reaction H2* → 2 H* on Ru/Si-terminated CsCl-type RuSi(110) precovered with 14.4 Si per nm², 0.97 nm² cell; rev-vdW-DF2 (remark: this method missed its lab check on clean surfaces' barriers; it binds differently on the clean surface); energy of the transition state less that on the clean surface, both relative to the gas: 1.08 eV
gaseous NiCl2(C2H4), name: dichloro(ethylene)nickel; G0W0@ωB97X-D3(BJ)//ωB97X-D3(BJ) (remark: not checked against measurements); binding energy of occupied level 31 (counted from the highest, with levels of like energy grouped): 26.3 eV
amorphous phase of In-Ga-Zn-O with 1:2:1 cation stoichiometry, O atom (bonded to 2 Ga and 1 Zn at 1.85 to 1.96 Å), defect-free, quenched sample 8; HSE06 on r2SCAN geometries (remark: such values missed their lab check; a learned potential made the glass); quadrupole coupling C_Q of ¹⁷O: 5.73 MHz
reaction Mo(NH2)Cp2* → Mo(NH2)(Cp)* + (Cp)* on Mo/N-terminated β-Mo2N(001); harmonic transition-state theory on r2SCAN+rVV10//rev-vdW-DF2 (remark: the same calculation in rev-vdW-DF2 missed its lab check on barriers; an adsorbate's ring lies on the surface, and has nearly left its metal); log10 of the forward rate constant in s⁻¹ (200 °C): 4.9; log10 of the forward rate constant in s⁻¹ (300 °C): 6.3; log10 of the forward rate constant in s⁻¹ (400 °C): 7.3